Calculated properties

crystal & symmetry & case & theory & surface energy [J/m²] \\
\hline
ScAl2P3 & P-6m2 & (11-20) facet, film thickness 3.6 Å & PET-MAD-S 1.6 (machine-learned potential) & 0.58 \\
C11b NbSi2 & - & (001) facet, film thickness 4.1 Å & LDA & 2.16 \\